DFT results

DFT-r2SCAN predicts that Pt5CdP (P4/mmm, no. 123) has an electronic DOS in a window of about ±0.2 eV centered on the Fermi energy of 0.398 states/eV per atom.
r2SCAN+SOC gives ZnCuAl (Ama2, no. 40) (in the unit cell of AuCuAl) an electronic DOS in a window of about ±0.2 eV centered on the Fermi energy of 0.183 states/eV per atom.